- ZrFe4Si2(010) surface (Pnnm): DFT (r2SCAN) surface energy 2.3 J m-2
- Cu5O4 (P4/mbm): r²SCAN+U formation energy from the elements -0.7 eV/atom
- MnPdGe2 (P21/m): DFT (r2SCAN) (remark: the magnetic order is undecided) largest atom-resolved magnetic moment 3.43 μ_B, saturation magnetisation μ_0M_s 0.55 T, Fermi-level spin polarization magnitude 5 %, energy change from FM to the most stable non-FM ordering 0.0 meV per magnetic atom
- TaNb2O8 (C2/m): DFT (r2SCAN) B_0 175 GPa